Simulation summary

At the r2SCAN+rVV10 with HSE06 band edges level, a film of distorted antiperovskite Ca3AsN(001) on cubic Si(110), lattice match 2 shows a valence offset (film less substrate) of 0.157 eV and a conduction offset (film less substrate) of 0.672 eV.